crystal	space group	case	theory	remark	result
YScIn2N4	R3m	-	RPBE	doubtful: it includes the strain energy of another functional's geometry	formation energy per atom -0.56 eV atom⁻¹
Ga3Al2P4As	R3m	-	GGA-PBE	-	unit cell dimension a 3.926 angstrom; unit-cell parameter c 48.09 angstrom; D_calc 3.584 g/cm3; average nearest-neighbor distance 2.393 angstrom; closest atom–atom distance 2.384 angstrom
In2PN	P3m1	Zn_In (next to 3 N and 1 P), sublattice concentration 1/18	GGA-PBE	-	unit cell dimension a 3.841 angstrom; unit-cell parameter c 6.466 angstrom; mean dopant–neighbour distance over the 4 closest atoms 2.294 angstrom; volume change per atom -1.558 %
Nb2CrMnP2	Pmn21	-	AM05	-	density of states within about 0.4 eV of the Fermi energy 0.759 states/eV per atom; electron spin polarization in an energy window around EF -15.89 %; largest atomic spin magnetic moment 1.449 μ_B
strontium hydride(311) surface	Fm-3m	10.6 Å slab	PBE+D4	-	IP 3.76 eV
Si4C3Sn	P3m1	-	GGA-PBE	-	density of states within about 0.4 eV of the Fermi energy 0.274 states/eV per atom
Al6P3Sb2As	C2	(100) surface, 12.3 Å film	HSE06@PBE	-	electron affinity χ 4.09 eV
V2Mn(0001) surface	P-3m1	13.0 Å slab	SevenNet-l3i5 (machine-learned potential)	-	γ_surf 2.96 J/m²